| crystal | space group | system | method | remark | result |
|---|---|---|---|---|---|
| gas-phase reaction Al(CH3CH(CH3)O)Cl2 → Al(CH3CHO)Cl2 + CH3 | - | - | rev-vdW-DF2//PBE0-D3(BJ) | not checked against measurements | reaction enthalpy ΔrH at T = 298 K 348.2 kJ mol⁻¹ |
| reaction H2* → 2 H* on Al/Ni-terminated NiAl(110) precovered with 12.8 Al per nm² | - | 0.94 nm² cell | optB88-vdW//rev-vdW-DF2 | the same calculation in rev-vdW-DF2 missed its lab check on clean surfaces' barriers | activation energy from the adsorbed reactant 0.99 eV; reverse activation energy relative to the separately adsorbed products 1.15 eV; transition-state energy referenced to the vapor-phase reactant 0.93 eV; transition-state energy relative to that on the clean surface, both referenced to the gas phase 0.66 eV |
| isolated Pt⁰–Au⁰ atom pair | - | lowest electronic state found, spin-unrestricted | scalar-relativistic ωB97M-V | unlike r2SCAN's | net number of unpaired spins at a separation of 1.3 Å 3 |
| cobalt monosilicide | P2₁3 | one C atom captured by the Co monovacancy, C next to 2 Co and 4 Si, including the vacancy's formation, C taken from diamond, removed Co referred to the pure element | r2SCAN | not checked against measurements | solution energy E_sol excluding zero-point energy 4.97 eV |
| elementary step CHNH₂* → NH₂* + CH* on TiN(100) with mixed N/Ti termination | - | - | RPBE//rev-vdW-DF2 | not checked against measurements | energy change of the surface reaction, each species adsorbed on its own 0.14 eV |
| the gas-phase reaction NbBr3 → NbBr2 + Br | - | - | a collision-limit estimate on PBE0-D3(BJ) | not checked against measurements | upper bound on log10(k∞/s⁻¹) at 200 °C -23.1; upper bound on log10(k∞/s⁻¹) at 300 °C -16.2; upper bound on log10(k∞/s⁻¹) at 400 °C -11.4 |
| amorphous Si₃N₄ surface with 4.3 NH₂ nm⁻² and 4.3 NH nm⁻² | - | reaction [C2F3O2]* + Mo(CO)6 → [C2F3O2]Mo(CO)5* + CO at a full inhibitor layer of CF3COOH (bound by CF3COOH + NH2* → C2O2F3* + NH3; 3.4 per nm²), less one molecule per cell,, 1.16 nm² cell | r2SCAN+rVV10 | not checked against measurements; its edge-sharing tetrahedra may be unusually reactive; one patch of a glass that a learned potential made; the slab has a lower form | ETS relative to the separated reactants 0.78 eV; ETS − EIS, with the adsorbed state as initial state (IS) 1.47 eV; reaction energy before product desorption, relative to the separated reactants 0.31 eV; E(separated products) − E(separated reactants) 0.55 eV |
| zinc(II) oxide | - | point defect Cu(Zn), in its lowest form at each charge | DD-r2SCAN | not checked against measurements | P_min (q = +1, EF at VBM), lowest principal value of the elastic dipole tensor Pij (P > 0 for expansion) -1.3 eV; intermediate principal value of the elastic dipole tensor (positive = expansive) for charge state +1, Fermi level at the VBM -0.1 eV; most positive principal value of the elastic dipole tensor for charge state +1, Fermi level pinned at the VBM (positive for an expansive defect) 3.2 eV |
| gas-phase dissociative ionization e⁻ + SiH(OEt)2 → SiH(OEt)⁺ + OEt + 2 e⁻ | - | - | PBE0-D3(BJ)//ωB97X-D3(BJ) | not checked against measurements; a structure keeps a stray imaginary mode | thermochemical threshold at 0 K 11.42 eV |
| amorphous In-Ga-Zn oxide (In:Ga:Zn = 2:1:1) | - | O atom (bonded to 2 In, 1 Ga and 1 Zn; 2.83 Å from the defect) at interstitial H (charge -1; as H on metal; nearest metals In at 1.8 Å, Ga at 2.6 Å, Zn at 2.7 Å, Zn at 2.7 Å and In at 2.7 Å) | r2SCAN | such values missed their lab check; a learned potential made the glass; usually not the lowest form at this charge; includes a lasting rearrangement of the glass | electric quadrupole coupling constant C_Q of the O-17 nucleus 4.13 MHz; asymmetry parameter η of the electric field gradient tensor 0.48 |
| (2×1) Si(100) with H on every dimer atom, one each | - | etch step (*Si)2(*SiH)SiF + HF(g) + NH3(g) → (*Si)2SiF2 + *SiH2 + NH3(g) (HF breaking the Si-Si dimer bond, with NH3 as the proton's relay), 1.18 nm² cell | ωB97M-V//r2SCAN+rVV10 with a CCSD(T) cluster correction | r2SCAN+rVV10 missed its lab check on barriers; a higher saddle may lie on the way; the saddle covers only a later part of the step; the saddle covers only part of the step | reverse activation energy from the adsorbed products 1.47 eV |
| amorphous In-Ga-Zn oxide (In:Ga:Zn = 1:3:6) | - | Ga atom (neighbours O at 1.87, 1.94 and 1.94 Å; H at 1.59 Å; nearest metal Zn at 2.81 Å; 1.59 Å from the defect) at interstitial H (charge -1; as H on metal; nearest metals Ga at 1.6 Å, Ga at 2.3 Å, Zn at 2.6 Å, Zn at 3.1 Å and Zn at 3.3 Å) | LAK ΔSCF on r2SCAN geometries | not checked against measurements; a learned potential made the glass; usually not the lowest form at this charge; without the cell's charged background, about 0.2 eV higher per unit of positive charge | EB(Ga 2p) − ⟨EB(Ga 2p, defect-free film)⟩ -0.18 eV |